Calculated properties

According to MS-B86bl, B1 MgTe (remark: doubtful) has an electron effective mass m* of 0.22 m0. At the LDA level, CaGeSeO6 (P312) shows an electron effective mass m* of 0.62 m0. At the r²SCAN+D3(BJ) level, ThOI2 (R3m) shows an electron effective mass m* of 0.70 m0. According to r²SCAN+D3(BJ), a 2D form of CrTe2I (C2/m) (layer count 1) (remark: doubtful) has an electron effective mass m* of 0.93 m0. According to r²SCAN+rVV10, CoCl3 (R-3) (remark: doubtful) has an electron effective mass m* of 4.42 m0. At the mBEEF level, RbLi2F3 (Immm) shows an electron effective mass m* of 0.61 m0. According to HSE06, Cu4CoSnSiS7 (P1) (remark: not the ground state) has an electron effective mass m* of 0.39 m0. According to r2SCAN, ZnTaNbN4 (Imma) has an electron effective mass m* of 0.18 m0.